Computed values

Compound  Symmetry  Case  Method  Remark  Result
Sc2CdSe4  I4_1/amd, #141  hafnium at the scandium position, 1 in 8  TASK  doubtful: a missing or small moment may come from starting with too little spin, or none  calculated energy gap between occupied and unoccupied states 0.000 eV
SrPb3Te4  Cmmm, #65  neutral strontium vacancy, 32-atom cell  r²SCANh  -  calculated energy gap between occupied and unoccupied states 0.000 eV
CaHfV2O8  I-4m2, #119  neutral vanadium vacancy (site 1 of 2), 36-atom cell  hybrid DFT (HSE06)  -  calculated energy gap between occupied and unoccupied states 1.091 eV; total spin magnetic moment of the cell 3 Bohr magnetons; largest atomic spin magnetic moment 0.809 Bohr magnetons
Ag2HPO4  P3_112, #151  nickel at the silver position (5-fold site), 1 in 6  HISS  -  calculated energy gap between occupied and unoccupied states 0.499 eV; largest atomic spin magnetic moment 1.762 Bohr magnetons
ordered In0.125Ga0.875P0.25As0.75  Cmm2, #35  neutral arsenic vacancy (site 2 of 3), 32-atom cell  optB88-vdW  -  calculated energy gap between occupied and unoccupied states 0.000 eV
Sn3PtS4Se4  P3m1, #156  -  vdW-DF2  -  calculated energy gap between occupied and unoccupied states 0.195 eV
Ga2Se2Te  I41md  Sb substituting for Te, 1 in 6  DFT (LDA)  -  calculated energy gap between occupied and unoccupied states 0.295 eV
alpha-Cu3V2O8  -  carbon at the oxygen position (site 2 of 4), 1 in 16  B3LYP  -  calculated energy gap between occupied and unoccupied states 1.776 eV; total spin magnetic moment of the cell 4 Bohr magnetons; largest atomic spin magnetic moment 0.737 Bohr magnetons
InGa5As3Sb3  Pm, #6  neutral indium-on-arsenic antisite defect (site 3 of 3), 24-atom cell  DFT (r2SCAN)  -  calculated energy gap between occupied and unoccupied states 0.000 eV
ordered Sn0.5Ge0.5Se2  P1, #1  antimony at the selenium position (site 3 of 4), 1 in 24  DFT (LDA)  -  calculated energy gap between occupied and unoccupied states 0.000 eV
orthorhombic MgGeN2  Pna2_1, #33  manganese at the germanium position, 1 in 8  DFT (LDA)  -  calculated energy gap between occupied and unoccupied states 0.179 eV
GeCu2O4  C2/c  -  DFT (LDA)  -  calculated energy gap between occupied and unoccupied states 0.000 eV
ordered Mg0.5Cd0.5S0.5Te0.5  Pmm2, #25  antimony at the tellurium position, 1 in 8  CAM-B3LYP  -  calculated energy gap between occupied and unoccupied states 3.362 eV; total spin magnetic moment of the cell 1 Bohr magnetons; largest atomic spin magnetic moment 0.403 Bohr magnetons
ordered Sn0.25Ge0.75Te  R3m, #160  -  DFT (r2SCAN)  -  calculated energy gap between occupied and unoccupied states 0.191 eV
ordered NbGa1.5Al1.5  P-4m2, #115  zirconium at the niobium position, 1 in 8  hybrid DFT (HSE06)  -  calculated energy gap between occupied and unoccupied states 0.000 eV
PbSb2O6-type MnSb2O6  -  bismuth at the antimony position, 16.7% Bi  r²SCAN+rVV10  -  calculated energy gap between occupied and unoccupied states 0.159 eV
ordered In0.4Ga0.6P0.8As0.2  Cm, #8  neutral indium vacancy (next to 3 As and 1 P), 30-atom cell  DFT (r2SCAN)  -  calculated energy gap between occupied and unoccupied states 0.000 eV
BaCa3Pd  I4mm  -  WC  -  calculated energy gap between occupied and unoccupied states 0.000 eV
HCuTlSO5  P2_1/m, #11  -  GW (G0W0 from r²SCAN)  -  calculated energy gap between occupied and unoccupied states 4.454 eV
Ta2Nb6AsP7  Amm2  neutral Nb vacancy (site 4 of 4), 32-atom cell  hybrid DFT (HSE06)  -  calculated energy gap between occupied and unoccupied states 0.000 eV
beta-CuGaO2  -  -  rev-vdW-DF2  -  calculated energy gap between occupied and unoccupied states 0.182 eV
Rb2KMnF6  I4/m, #87  -  HISS  -  calculated energy gap between occupied and unoccupied states 5.003 eV; largest atomic spin magnetic moment 3.488 Bohr magnetons
Sn7SiGe8  P1  -  hybrid DFT (HSE06)  -  calculated energy gap between occupied and unoccupied states 0.038 eV
YAuO  P4/nmm, #129  tantalum at the yttrium position, 1 in 8  DFT (r2SCAN)  -  calculated energy gap between occupied and unoccupied states 0.000 eV